DFT results

Compound; Space group; System; Method; Remark; Work function Φ [eV]; measured
Ni4 P2 Ta1; P42/mnm; (001) face, t_film = 8.7 Å; GAM; -; 4.5; -
Mg1 N2 Zr1; -; (001) thin film, ~11 Å thick ({11-20} of the parent hexagonal lattice), outermost Mg replaced by Cu; HSE06; doubtful; 3.3; -
Ca3IrIn3Ge2; P-62m; (10-10) surface, 6.3 Å film; HSE06; -; 3.5; -
Pt5Zn2Al; Pbam; (100) surface, 10.8 Å film; r2SCAN+SOC; -; 4.9; -
CaPd2Sn; P63/mmc; (10-10) surface, 11.8 Å film; PBEsol; -; 3.5; -
Al2 Cu1 Ni1; R3m; (11-20) face, t_film = 6.8 Å; PBEsol; -; 4.3; -
rutile VO2; P42/mnm; (110) face, t_film = 12.8 Å; rMS-RPBEl; -; 5.4; VO2 (P21/c): work function 4.81 eV
Pt1 Si1 Zr4; P4/mcc; (101) face, t_film = 8.3 Å; mBEEF; -; 3.6; -
Ca3 Ga1 In2 Mg3; -; (10-10) thin film, with a thickness of about 14 Å, orientation given in the ordered crystal's own axes; HSE06; doubtful; 3.2; -
Cr1 Mo1; -; (110) thin film, ≈10-Å-thick layer; PBEsol; -; 4.7; -
Cu1 V5; Cmmm; (010) face, t_film = 12.0 Å; r2SCAN+rVV10; -; 4.9; -
Nb1 Pd1 Si1; Pnma; (110) face, t_film = 4.9 Å; HISS; -; 4.5; -